Calculated properties

MACE-MPA-0 (machine-learned potential) predicts that DyCuNiGe2 in I-4m2 (-1.5% uniaxial strain along [100]) has a strain energy of 1.462 meV/atom and a uniaxial stress (tension positive) of -1.869 GPa.